Calculated properties

Formula; Space group; Case; Functional; Remark; Calculated energy gap [eV]; experiment
La2InGa; P4/mmm; (110) surface, 8.0 Å film; HISS+SOC; -; 0.00; -
PdAgSn2; -; (11-20) surface slab, thickness ~10 Å, Bi replacing the outermost Sn atoms; HSE06 hybrid DFT; -; 0.00; -
CdHg4Se5; I-4; -; DFT-LDA; -; 0.00; -
Cu2Sb3; R-3c; -; HISS; -; 0.00; -
WMo4S4Se6; Cm; -; HSE06+D3(BJ); -; 1.45; -
LiFePb2O6; -; (010) film, about 8 Å thick (on the ordered crystal's own axes); r2SCAN meta-GGA; not the ground state; 0.00; -
(11-20) BaZnOS surface; P3m1; slab thickness = 6.0 Å; HSE12; -; 3.79; bulk BaZnOS (orthorhombic): band gap 3.9 eV
(001) Mg3Pd3Ga2 surface; Cmcm; slab thickness = 6.5 Å; r2SCAN meta-GGA; -; 0.00; -
Cs2MgPbP2; P-4m2; -; HSE06 hybrid DFT; -; 0.00; -
(010) La2AlSi surface; Pmc2_1; slab thickness = 12.1 Å; HISS+SOC; -; 0.00; -
Fe3Co4; -; (001) surface slab, t_film ≈ 10 Å, surface ∥ parent {100}_cubic, outermost Co → Pd; HISS; -; 0.00; -
Pt3Cu; -; (110) surface slab, slab thickness ca. 10 Å, Miller indices {100} referred to the underlying cubic lattice; HSE06 hybrid DFT; -; 0.00; -